{"compound": "amorphous Ga-Zn oxide (Ga:Zn = 2:1)", "system": "Ga atom (bonded to 4 O at 1.81 to 1.87 Å) (the 3rd highest in coupling of 4 such), defect-free, quenched sample 6", "method": "LAK on r2SCAN geometries", "remark": "such values missed their lab check; a learned potential made the glass", "quadrupole coupling C_Q of ⁷¹Ga [MHz]": -13.6}
{"compound": "a-Ga-Zn-O (cation ratio Ga:Zn = 1:2)", "system": "Ga atom (bonded to 4 O; 2.40 Å from the defect) at interstitial H (charge -1; as H on metal; nearest metals Ga at 1.6 Å, Ga at 2.4 Å, Zn at 3.0 Å, Zn at 3.2 Å and Zn at 3.3 Å)", "method": "LAK on r2SCAN geometries", "remark": "such values missed their lab check; a learned potential made the glass; usually not the lowest form at this charge; includes a lasting rearrangement of the glass", "quadrupole coupling C_Q of ⁷¹Ga [MHz]": 19.7}
{"compound": "a-Ga-Zn-O (cation ratio Ga:Zn = 1:1)", "system": "Ga atom (bonded to 4 O; 3.65 Å from the defect) at an O vacancy holding one H (charge +1; as H on metal; the missing O was bonded to 2 Ga and 1 Zn; nearest metals Ga at 1.8 Å, Zn at 2.0 Å, Ga at 3.1 Å, Ga at 3.5 Å and Zn at 3.6 Å)", "method": "r²SCAN", "remark": "such values missed their lab check; a learned potential made the glass", "quadrupole coupling C_Q of ⁷¹Ga [MHz]": -9.2, "field-gradient asymmetry η": 0.23}
{"compound": "non-crystalline In–Ga–Zn oxide with [In]:[Ga]:[Zn] = 3:2:1", "system": "Ga atom (bonded to 4 O; 2.76 Å from the defect) at an O vacancy holding two H (charge +2; as one H on metal and a hydroxyl; the missing O was bonded to 2 In and 1 Ga; nearest metals In at 2.0 Å, In at 2.1 Å, Ga at 2.8 Å, Ga at 3.0 Å and Ga at 3.4 Å)", "method": "HSE06 on r2SCAN geometries", "remark": "such values missed their lab check; a learned potential made the glass", "quadrupole coupling C_Q of ⁷¹Ga [MHz]": 13.2}